DFT results

Q: What does HSE06 give for a (100) film of FeIr2Rh (about 8 Å thick ({110} on the underlying tetragonal axes), with Cr for the outermost Fe)?
A: The calculated energy gap is 0.00 eV.

Q: What does HISS give for a (110) slab of CuMo [P4/mmm] (t_film = 3.6 Å)?
A: The calculated energy gap is 0.00 eV.

Q: What does PBEsol give for a (100) slab of BaBi2Mn2 [I4/mmm] (t_film = 6.8 Å) (remark: not the ground state)?
A: The calculated energy gap is 0.00 eV.

Task: estimate the r2SCAN-L result for WRu2Zn [Fm-3m].
Answer: calculated energy gap 0.00 eV

Task: estimate the PBEsol+DMFT result for a (010) slab of MnNi5 [Cmmm] (t_film = 5.2 Å).
Answer: calculated energy gap 0.00 eV

Task: estimate the HSE06 result for PtNi2 [C2/m].
Answer: calculated energy gap 0.00 eV

Q: What does PBEsol give for Mn3Fe2Co [Cmm2]?
A: The calculated energy gap is 0.00 eV.

Task: estimate the r2SCAN result for Cu3O2S3Sr2 [Imm2].
Answer: calculated energy gap 0.00 eV

Q: What does PBEsol give for MnNi4Pt4 [I4/mmm]?
A: The calculated energy gap is 0.00 eV.

Q: What does HSE06+D3(BJ) give for a sheet of ScSe3Si [R-3] (number of layers: 1)?
A: The calculated energy gap is 2.18 eV.

Task: estimate the HSE06 result for a (11-20) slab of Hf2N4VZr [R3m] (t_film = 6.3 Å).
Answer: calculated energy gap 0.00 eV

Q: What does r2SCAN+SOC give for a (001) slab of PtSiY2 [P21/m] (t_film = 21.9 Å)?
A: The calculated energy gap is 0.00 eV.

Task: estimate the HSE06+D3(BJ) result for a sheet of HfTiSnS6 [Cm] (1 layer).
Answer: calculated energy gap 1.60 eV

Task: estimate the HSE06 result for the (110) surface of WIr2Al [P4/mmm] (6.0 Å film).
Answer: calculated energy gap 0.00 eV

Q: What does HSE06+D3 give for S5TeW3 [Cm]?
A: The calculated energy gap is 1.48 eV.

Task: estimate the r2SCAN result for B4PAs2Sb [Cm].
Answer: calculated energy gap 0.93 eV